With DFT-LDA, we obtain for a neutral Te vacancy (site 2 of 2) in La8Ge3AsTe4 (space group R-3m) (32-atom cell, from the pure elements) (remark: doubtful: it includes the strain energy of another functional's geometry) a formation energy of 4.3 eV.
Calculations on a neutral vacant Ga site (VGa) (site 2 of 5) in AlGa5As3Sb3 (space group Pm, No. 6) (24-atom cell, from the pure elements) with DFT-LDA (remark: doubtful: it includes the strain energy of another functional's geometry) yield a formation energy of 2.2 eV.
With r²SCAN, we obtain for the neutral Zr self-interstitial (Zr_i) in NiZrSi (space group Imm2, No. 44) (24-atom cell, from the pure elements) a formation energy of 4.4 eV.
With SevenNet-l3i5 (machine-learned potential), we obtain for a neutral vacant Al site (VAl) in AlZn3 (space group I4/mmm, No. 139) (32-atom cell, Zn-rich) a formation energy of 0.1 eV.
With HSE, we obtain for a neutral vacant H site (VH) in LaOH (space group R-3m, No. 166) (24-atom cell, from the pure elements) (remark: doubtful: it includes the strain energy of another functional's geometry) a formation energy of 1.3 eV.
Calculations on a neutral O vacancy in Ba4NiO6 (space group R-3c) (44-atom cell, from the pure elements) with r2SCAN+rVV10 yield a formation energy of 1.9 eV.
Calculations on a neutral Sn-on-Si antisite (SnSi) (site 2 of 2) in SnGe9Si2 (space group Cm, No. 8) (36-atom cell, from the pure elements) with SevenNet-0 (machine-learned potential) yield a formation energy of 0.4 eV.
With WC, we obtain for a neutral vacant Br site (VBr) (site 2 of 3) in ZrBr2Cl (space group Amm2, No. 38) (32-atom cell, from the pure elements) (remark: doubtful: it includes the strain energy of another functional's geometry) a formation energy of 3.7 eV.
Calculations on a neutral Hf-on-Ti antisite (HfTi) (site 2 of 3) in Ti5HfN6 (space group P4/mmm, No. 123) (48-atom cell, from the pure elements) with r2SCAN+SOC (remark: doubtful: it includes the strain energy of another functional's geometry) yield a formation energy of 0.3 eV.
With vdW-DF2, we obtain for a neutral vacant S site (VS) (next to 4 Cd and 2 Sn) in SnCd7S2Se6 (space group P1, No. 1) (32-atom cell, from the pure elements) (remark: doubtful: it includes the strain energy of another functional's geometry) a formation energy of 1.7 eV.
Calculations on a neutral vacant O site (VO) (site 4 of 5) in Cs2Se2O5 (space group P1, No. 1) (27-atom cell, from the pure elements) with HSE (remark: doubtful: it includes the strain energy of another functional's geometry) yield a formation energy of 2.2 eV.
With HSE, we obtain for a neutral S vacancy in MgCdSTe (space group Pmm2) (32-atom cell, from the pure elements) a formation energy of 3.6 eV.
With GGA-PBEsol, we obtain for a neutral vacant vanadium site (Va_V) in MoVP2 (space group P-3m1, No. 164) (36-atom cell, from the pure elements) a formation energy of 2.8 eV.
With r2SCAN+SOC, we obtain for a neutral W vacancy in WMo2Ru5 (space group Fmm2) (32-atom cell, from the pure elements) (remark: doubtful: it includes the strain energy of another functional's geometry) a formation energy of 3.1 eV.
Calculations on a neutral S-on-Se antisite (SSe) (site 3 of 3) in ZnCd7S5Se3 (space group P3m1, No. 156) (48-atom cell, from the pure elements) with r2SCAN+rVV10 yield a formation energy of -0.3 eV.
With PET-OMat-S (machine-learned potential), we obtain for a neutral vacant Ga site (VGa) (next to 2 P and 2 Sb) in Al2Ga2P3Sb (space group Amm2, No. 38) (32-atom cell, from the pure elements) a formation energy of 2.0 eV.